Computed values

1. TiO2 (space group P321), (10-10) surface: DFT (r2SCAN) ionization potential (IP) 7.8 eV; vs observed: TiO2 (phase not stated): ionisation energy 7.3 eV
2. Ag2S3 (space group Fdd2), (010) surface: r2SCAN+rVV10 ionization potential (IP) 5.3 eV